First-principles data

With HISS, we obtain for an O vacancy beside 2 Al dopants that replace 2 Hf near the m-HfO$_{2}$(001)/amorphous SiO$_{2}$ interface (0.7 Å into the monoclinic HfO2 from interface 1) (remark: one site in one model; involves a charge at which the stack's own anions bond to each other; the same calculation in HSE06 missed its lab check) a defect level (+2/0) measured from the valence band edge of monoclinic HfO$_{2}$ of 1.82 eV.